Crystal	Case	Functional	Remark	Result
m-ZrO2(-111) surface hydroxylated with 4.5 bridge-bonded OH per nm²	reaction O-Zr(C5H5)(NMe2)2* → O-Zr(C5H5)(NMeCH2)* + HNMe2 (hydrogen transfer between ligands; following O-H* + ZrCp(NMe2)3 → O-Zr(C5H5)(NMe2)2* + HNMe2; the grafted Zr is bonded to two O of the surface), A = 1.33 nm² per surface cell	RPBE//r2SCAN+rVV10	not checked against measurements	activation barrier 1.96 eV; energy barrier of the reverse surface reaction, from adsorbed products 0.43 eV; Ea,overall incl. desorption (largest energy increase from any state to a later one) 1.96 eV
amorphous SiO2 with 4.1×10¹⁴ OH/cm²	reaction O-H* + SiMe3(NHSiMe3) → O-SiMe3* + SiMe3(NH2) (first ligand exchange), A = 1.45 nm² per surface cell	rev-vdW-DF2//r2SCAN+rVV10	r2SCAN+rVV10 missed its lab check on barriers; one patch of a glass that a learned potential made	energy barrier measured from an intermediate 0.64 eV; ΔETS with reactants at infinite separation as reference -0.57 eV; energy barrier of the reverse surface reaction, from adsorbed products 0.77 eV; Ea,overall incl. desorption (largest energy increase from any state to a later one) 0.64 eV
α-phase Al2O3(0001) surface after hydroxylation, with an areal density of bridging OH of 15.3 nm⁻²	reaction O-SiMe3* + AlMe3 → O-AlMe2* + SiMe4 (inhibitor's displacement; following O-H* + SiMe3(NMe2) → O-SiMe3* + HNMe2; the grafted Si is bonded to one O of the surface), A = 1.37 nm² per surface cell	rev-vdW-DF2//r2SCAN+rVV10	not checked against measurements; a higher saddle may lie on the way; other bonds change too	activation barrier relative to the adsorbed state 2.08 eV; ΔETS with reactants at infinite separation as reference 1.61 eV; energy barrier of the reverse surface reaction, from adsorbed products 3.09 eV; Ea,overall incl. desorption (largest energy increase from any state to a later one) 2.08 eV
amorphous Si3N4 with 4.3 NH2 and 4.3 NH per nm², carrying the product of Ru(chd)(CO)3 → Ru(chd)(CO)2* + CO	reaction Ru(chd)(CO)2* + H2 → RuH(CO)2(chd·H)* (and then RuC8H10O2 leaves to the gas), A = 1.16 nm² per cell	r2SCAN+rVV10	not checked against measurements; its edge-sharing tetrahedra may be unusually reactive; one patch of a glass that a learned potential made; the slab has a lower form	activation energy from the adsorbed state 0.85 eV; ΔE‡ relative to the separated reactants 0.66 eV; energy of the adsorbed products relative to the separated reactants -0.08 eV; energy of the separated products relative to the separated reactants 0.65 eV; desorption energy E_des of the gas-phase product 0.73 eV